A surface Si atom (bonded to 3 Co and 3 Si, and to O of the adsorbate; 0.1 Å above the adsorbate-free surface's top heavy atom) beside intact adsorbed acetone on CoSi2(111) (bare, Si-Co-Si termination) (surface coverage 0.91 nm⁻²) was studied in r²SCAN on r²SCAN+rVV10 geometries (remark: a bond of the surface opens), where its Bader charge of Si (ground state) equals 1.17 e and its Bader charge of Si (with the core hole, counting its charge) equals 0.34 e.

Within transition-state theory on rev-vdW-DF2//r²SCAN+rVV10, the reaction HfCp(NMe2)3 → C11H22HfN3* + H* (by C-H scission; HfCp(NMe2)3 = (cyclopentadienyl)tris(dimethylamido)hafnium) at a full inhibitor layer of iodoethane (bound by EtI → C2H4* + I* + ½ H2; 2.7 per nm²), less one molecule per cell, on bare W(110) surface (cell footprint 1.48 nm², gas pressure set to 10 Pa) (remark: not checked against measurements; an unconfirmed saddle; assumes that the H is carried off; the inhibitors move aside, over an unknown barrier; the reference layer relaxed to a lower form; with estimated vibrations) is found to have a log10 of the net rate per site in s⁻¹, ignoring competing reactions (150 °C) of -0.9, a log10 of the net rate per site in s⁻¹, ignoring competing reactions (250 °C) of -2.1 and a log10 of the net rate per site in s⁻¹, ignoring competing reactions (350 °C) of -2.8.

gaseous SiCl3(OPh) (name: trichloro(phenoxy)silane) was studied in ωB97M-V without VV10//ωB97X-D3(BJ), where its dipole moment equals 1.66 D.

an isolated neutral Si–Sn atom pair (CM-frame energies, classical scattering off the repulsive wall of the lowest electronic state found) was studied in scalar-relativistic PBE0 (remark: not checked against measurements), where its momentum-transfer cross section (at 100 eV) equals 3.86 Å², its momentum-transfer cross section (at 300 eV) equals 2.35 Å² and its momentum-transfer cross section (at 1000 eV) equals 1.23 Å².

Within RPBE//rev-vdW-DF2, an adlayer of atomic Cl on Mo/Si-terminated tetragonal MoSi2(110) (1.25 nm² cell) (remark: not checked against measurements) is found to have a mean formation energy per adsorbate (10.4 per nm², against Cl2(g)) of -1.18 eV and a mean formation energy per adsorbate (11.2 per nm², against Cl2(g)) of -1.03 eV.

Within harmonic transition-state theory on optB88-vdW//rev-vdW-DF2, breakdown of CHCHCCH already adsorbed on rhodium (111) into CHCHC* and CH* (remark: the same calculation in rev-vdW-DF2 missed its lab check on barriers) is found to have a log10 of the forward rate constant in s⁻¹ (200 °C) of 0.1, a log10 of the forward rate constant in s⁻¹ (300 °C) of 2.4, a log10 of the forward rate constant in s⁻¹ (400 °C) of 4.0 and a log10 of the backward rate constant in s⁻¹ (300 °C, per site at unit coverages) of 1.4.

Within r²SCAN + transition-state theory, interstitial H2 in a-InGaZnO with In:Ga:Zn = 2:1:1 (mean over sites beside voids) (remark: a learned potential made the glass; not checked against measurements) is found to have a log10 of the lowest-barrier hop's rate per second (charge 0, from H2 to one H on metal and a hydroxyl, at 100 °C) of 6.3, a log10 of the lowest-barrier hop's rate per second (charge 0, from H2 to one H on metal and a hydroxyl, at 250 °C) of 7.9 and a log10 of the lowest-barrier hop's rate per second (charge 0, from H2 to one H on metal and a hydroxyl, at 400 °C) of 8.8.

The etch step *Cu + *Cl → CuCl(g) (the Cu is an adatom, and takes Cl from the terrace) on Cu(100) with 1.0 Cl/nm² on the terrace (A = 1.01 nm² per surface cell) was studied in RPBE//r²SCAN+rVV10 (remark: not checked against measurements; a higher saddle may lie on the way), where its activation barrier equals 0.19 eV, its reverse barrier (from the adsorbed products) equals 0.19 eV and its overall barrier (largest rise from any state to a later one, desorption included) equals 1.92 eV.

Within optB88-vdW//rev-vdW-DF2, WOCl2(ads) → WOCl(ads) + Cl(ads) on Si-terminated tetragonal WSi2(112) (remark: this method puts whole depositions too far uphill) is found to have a reaction energy (each species adsorbed separately) of -1.03 eV.

Within B2GP-PLYP-D3(BJ)//ωB97X-D3(BJ), the gas-phase dissociative ionization e⁻ + MoCl4(NMe2) → MoCl4⁺ + NMe2 + 2 e⁻ (remark: not checked against measurements; spin-contaminated) is found to have a thermochemical threshold energy at 0 K of 10.49 eV.

One CH4 molecule in organosilicate glass (SiCOH) with 25% of the bridging O atoms replaced by CH2 (Si32C16O48H32 supercell) was studied in rev-vdW-DF2 on r²SCAN+rVV10 geometries (remark: not checked against measurements; the glass is a bond-switching model; in some cells one of the path's saddles is unconfirmed, so the barrier may be too low), where its barrier to permeation (highest point of the easiest path through the glass, relative to the free gas, median over 5 cells) equals 0.99 eV and its barrier to diffusion (highest point of the easiest path through the glass, relative to the lowest site, median over 5 cells) equals 1.26 eV.

Within PBE0-D3(BJ) on r²SCAN+rVV10 geometries, the reaction Si-O + HF → Si-F + H-O of one molecule with one Si-O bond in amorphous phase of MgSiO3 (scission of one typical 1.61 Å bond, first shell of attacked Si: 4 O, of departing O: 2 Si + 1 Mg, O-centered angles involving this bond 126° and 130°) (remark: barely checked against measurements; a learned potential made the glass; other bonds change too; probably about 0.2 eV too low, to judge by coupled cluster on molecules; the search is unsure in glasses with a metal; the attacked bond doesn't fully break; a higher saddle may lie on the way) is found to have a transition-state energy (relative to the free gas and the empty glass) of 1.35 eV.

An O atom (bonded to C and Ti) of intact adsorbed Ti(OMe)4 on bare NiAl(110) (coverage 1.08 per nm²) was studied in r²SCAN on r²SCAN+rVV10 geometries, where its Bader charge of O (ground state) equals -1.14 e, its Bader charge of O (with the core hole, counting its charge) equals -0.70 e and its adsorbate's gain of Bader electrons with the core hole (which overstates the charge transfer) equals 0.68.

Li2AuGe [F-43m] (r2SCAN structure) was studied in r²SCAN + Boltzmann transport with a constant mean free path (remark: this method missed its lab check), where its ordinary weak-field Hall coefficient at 295 K (negative if electron-like) equals 2.00 ×10⁻¹⁰ m³/C.

Within r²SCAN + T-matrix and Boltzmann transport, Si in an interstitial position in wurtzite aluminum nitride (N_defect = 1e20 cm^-3, charge state +4, free-carrier scattering omitted) (remark: this method missed its lab check on dopants that give free carriers; the defect's scattering is probably a little low; rough, as an atom is too loosely held to be harmonic) is found to have a mean phonon-defect scattering rate from the force-constant change alone (2 THz) of 130 ns⁻¹, a mean phonon-defect scattering rate from the force-constant change alone (3 THz) of 11 ns⁻¹, a mean phonon-defect scattering rate from the force-constant change alone (4 THz) of 150 ns⁻¹, a mean phonon-defect scattering rate from the force-constant change alone (6 THz) of 150 ns⁻¹, a mean phonon-defect scattering rate from the force-constant change alone (8 THz) of 190 ns⁻¹ and a mean phonon-defect scattering rate from the force-constant change alone (12 THz) of 320 ns⁻¹.

Within HSE06-D3(BJ)//r²SCAN+rVV10, the etch step Cl2(g) → 2 Cl (each on 1 Si) (Cl2 breaking its Cl-Cl bond) on clean Si(100)-p(2×2) with buckled dimers (A = 1.18 nm² per surface cell) (remark: not checked against measurements) is found to have a reaction energy (from the separated reactants to the product) of -5.26 eV and a reaction energy (from the separated reactants to the product, at the best site found) of -5.40 eV.